Calculated properties

the study of adsorption in BEEF-vdW (on RPBE's structures) run on (100)-oriented Al₅Cu₂₄ surface (I4̄3m) finished: Bayesian error estimate σ for the adsorption energy of sulfur (BEEF-vdW) = 0.12 eV